Calculated properties

According to r2SCAN meta-GGA, WSn2O6 (#136) has a formation energy of -1.87 eV/atom. At the r2SCAN meta-GGA level, palladium monotelluride (PdTe) (#216) shows a formation energy of -0.17 eV/atom. Experiment gives PdTe (P63/mmc) a formation enthalpy of -39 kJ/mol (298 K). At the MACE-MPA-0 (machine-learned potential) level, Rb2Ga2As2O (#12) shows a formation energy of -0.87 eV/atom. According to r2SCAN meta-GGA, V5Ru2Fe (I4/mmm) has a formation energy of -0.24 eV/atom. At the DFT (PBEsol) level, SrCaNb2O6 (#121) shows a formation energy of -2.94 eV/atom. According to MACE-MPA-0 (machine-learned potential), Ba3SrAu2O (#1) has a formation energy of -1.15 eV/atom. At the mBEEF level, Fe3Ni2 (P-3m1) (remark: doubtful: it includes the strain energy of another functional's geometry) shows a formation energy of 0.17 eV/atom. According to rev-vdW-DF2, WPt2S3Se3 (#8) has a formation energy of -0.36 eV/atom. According to HSE06 hybrid DFT, MoNi5Si6 (#99) has a formation energy of -0.43 eV/atom. At the r2SCAN-L level, Sn3SSe3Te2 (#156) (remark: doubtful: it includes the strain energy of another functional's geometry) shows a formation energy of -0.29 eV/atom. According to HSE06 hybrid DFT, HfZrSe2Te2 (#164) (remark: doubtful: it includes the strain energy of another functional's geometry) has a formation energy of -1.28 eV/atom. At the r2SCAN meta-GGA level, CaBaTi2O6 (P4mm) shows a formation energy of -3.40 eV/atom.